formula  case  method  remark  free-surface segregation energy from a substitutional site in bulk Rh (negative if bound) (solute left where the cleavage finds it) [eV]
Pt at the Σ5 (310)[001] symmetric tilt grain boundary in fcc Rh  one solute atom per 0.91 nm²  r2SCAN  not checked against measurements  -0.33